Simulation summary

r²SCAN predicts that hexagonal ScMnSi [P-62m] (remark: without LO-TO splitting) has a highest phonon wavenumber at q = 0 (without LO–TO splitting) of 366 cm^-1.

r²SCAN+rVV10 gives monoclinic C2H3N3S [P21/c] (remark: without LO-TO splitting) a highest phonon wavenumber at q = 0 (without LO–TO splitting) of 3355 cm^-1.

r²SCAN predicts that hexagonal Sc2AsTe [P63/mmc] (remark: without LO-TO splitting) has a highest phonon wavenumber at q = 0 (without LO–TO splitting) of 263 cm^-1.

r²SCAN+rVV10 gives orthorhombic In3AsSe3 [Pmn21] (remark: without LO-TO splitting) a highest phonon wavenumber at q = 0 (without LO–TO splitting) of 247 cm^-1.